Computed values

Crystal  Symmetry  Method  Remark  ΔE<sub>mix</sub> vs. P6222 SiO<sub>2</sub> and P6222 GeO<sub>2</sub> [meV atom⁻¹]
orthorhombic Si<sub>2</sub>GeO<sub>6</sub>  C222  r2SCAN  doubtful: the cell and its end members may not have kept one structure  3.659